Computed values

At the PBEsol level, a (100) film of LaRhPdP2 (about 8 Å thick (on the ordered crystal's own axes), with Nd for the outermost La) shows a N(E) within ~0.2 eV of E_F of 0.959 states/eV per atom, a degree of spin polarisation around E_F of 37.53 % and a largest atomic spin magnetic moment of 3.276 μ_B. At the PBEsol level, a (10-10) film of Ti2Sn (about 8 Å thick, with Pb for the outermost Sn) shows a N(E) within ~0.2 eV of E_F of 1.204 states/eV per atom. According to r2SCAN, a (100) slab of intermetallic Ba2Sr3Pd (No. 71) (6.6 Å film) has a N(E) within ~0.2 eV of E_F of 1.159 states/eV per atom. At the r²SCAN+D3(BJ) level, yttrium indium nitride (Y2InN) (No. 63) shows a N(E) within ~0.2 eV of E_F of 0.668 states/eV per atom. At the WC level, a (10-10) slab of hafnium zirconium carbide (HfZr2C3) (No. 164) (8.5 Å film) shows a N(E) within ~0.2 eV of E_F of 0.557 states/eV per atom. At the BEEF-vdW level, intermetallic Ta8Ni (No. 139) shows a N(E) within ~0.2 eV of E_F of 0.874 states/eV per atom. At the PBEsol level, a (101) slab of intermetallic Sc5RhAg4 (No. 123) (6.5 Å film) (remark: doubtful) shows a N(E) within ~0.2 eV of E_F of 1.026 states/eV per atom. According to TASK, a (100) slab of copper nickel oxide (CuNiO2) (No. 12) (12.1 Å film) has a N(E) within ~0.2 eV of E_F of 0.257 states/eV per atom, a degree of spin polarisation around E_F of -23.95 % and a largest atomic spin magnetic moment of 1.672 μ_B. At the r²SCAN+SOC level, a (110) slab of intermetallic Hf2ZnIn (No. 123) (10.7 Å film) shows a N(E) within ~0.2 eV of E_F of 0.945 states/eV per atom. At the HISS level, a (101) slab of intermetallic La4YSn3 (No. 140) (5.6 Å film) shows a N(E) within ~0.2 eV of E_F of 0.714 states/eV per atom. At the rVV10 level, a two-dimensional crystal of copper telluride (Cu2Te) (No. 63) (1 layer) shows a N(E) within ~0.2 eV of E_F of 0.559 states/eV per atom. At the BEEF-vdW level, intermetallic La2Pd6Zn (No. 164) shows a N(E) within ~0.2 eV of E_F of 0.261 states/eV per atom. At the LDA level, a (10-10) thin film of calcium rhodium indium germanide (Ca3RhIn3Ge2) (about 13 Å thick (on the ordered crystal's own axes), with Ba for the outermost Ca) shows a N(E) within ~0.2 eV of E_F of 0.641 states/eV per atom. According to LDA, a (11-20) slab of molybdenum arsenide (MoAs) (No. 187) (6.6 Å film) has a N(E) within ~0.2 eV of E_F of 0.924 states/eV per atom. According to PBEsol+D3(BJ), a two-dimensional crystal of Sb1 Se2 (No. 166) (1 layer) has a N(E) within ~0.2 eV of E_F of 0.657 states/eV per atom. At the r2SCAN level, a (100) thin film of ytterbium ruthenium silicide (YbRu2Si2) (about 8 Å thick, with Co for the outermost Ru) (remark: 4f moments left out) shows a N(E) within ~0.2 eV of E_F of 0.583 states/eV per atom, a degree of spin polarisation around E_F of -18.97 % and a largest atomic spin magnetic moment of 1.136 μ_B. At the PBEsol level, a (10-10) slab of vanadium iron silicide (V2Fe3Si) (No. 194) (4.0 Å film) shows a N(E) within ~0.2 eV of E_F of 1.157 states/eV per atom, a degree of spin polarisation around E_F of -26.98 % and a largest atomic spin magnetic moment of 2.486 μ_B. According to PBEsol, a (010) slab of intermetallic Y3Au4Ga2 (No. 12) (4.5 Å film) has a N(E) within ~0.2 eV of E_F of 0.891 states/eV per atom. According to LDA, a (010) slab of cobalt hafnium germanide (Co2Hf3Ge4) (No. 12) (6.0 Å film) has a N(E) within ~0.2 eV of E_F of 0.887 states/eV per atom, a degree of spin polarisation around E_F of -11.93 % and a largest atomic spin magnetic moment of 0.504 μ_B. According to vdW-DF2, Ti4InSiC2 (P-6m2) has a N(E) within ~0.2 eV of E_F of 0.413 states/eV per atom. According to HISS, the (100) surface of Y6BS5 (C2/m) (9.4 Å film) has a N(E) within ~0.2 eV of E_F of 0.274 states/eV per atom. According to r2SCAN, a (010) slab of hafnium tungsten titanium oxide (Hf2WTiO8) (No. 71) (10.0 Å film) has a N(E) within ~0.2 eV of E_F of 0.138 states/eV per atom. At the MS1 level, a (100) slab of strontium scandium phosphide (SrScP) (No. 129) (4.2 Å film) shows a N(E) within ~0.2 eV of E_F of 1.033 states/eV per atom. According to LDA, intermetallic YSc2Al (No. 99) has a N(E) within ~0.2 eV of E_F of 1.246 states/eV per atom and a ⟨v_F⟩ of 1.969 10⁵ m/s. At the PBEsol level, the (100) surface of Sc4Bi2O (I4/mmm) (8.6 Å film) shows a N(E) within ~0.2 eV of E_F of 1.150 states/eV per atom. At the r²SCAN+rVV10 level, intermetallic InAuNiSn (No. 12) shows a N(E) within ~0.2 eV of E_F of 0.451 states/eV per atom. According to HSE06, the (100) surface of PtAu3 (I4/mmm) (8.2 Å film) has a N(E) within ~0.2 eV of E_F of 0.224 states/eV per atom. According to r2SCAN, intermetallic MgAgCuIn (No. 216) has a N(E) within ~0.2 eV of E_F of 0.196 states/eV per atom and a ⟨v_F⟩ of 14.27 10⁵ m/s. At the HSE06 level, vanadium germanide (V7Ge) (No. 139) shows a N(E) within ~0.2 eV of E_F of 0.868 states/eV per atom. At the LDA level, a (110) slab of intermetallic IrRhCoAl3 (No. 99) (4.2 Å film) (remark: doubtful) shows a N(E) within ~0.2 eV of E_F of 1.049 states/eV per atom. According to LDA, hafnium silicide (Hf3Si2) (No. 127) has a N(E) within ~0.2 eV of E_F of 0.719 states/eV per atom. At the HSE12 level, a (110) slab of barium palladium phosphide (BaPdP) (No. 109) (12.4 Å film) shows a N(E) within ~0.2 eV of E_F of 0.349 states/eV per atom.